Simulation summary

- LiNbO3-type lithium tantalate, point defect Cu(Ta): DD-RSH-CAM Cu–O nearest-neighbour bond length for charge +4 1.83 Å, off-center distance of the Cu dopant, charge state +4 0.74 Å, Cu–O nearest-neighbour bond length for charge +2 1.80 Å, off-center distance of the Cu dopant, charge state +2 0.56 Å, Cu–O nearest-neighbour bond length for charge -2 1.95 Å, off-center distance of the Cu dopant, charge state -2 0.08 Å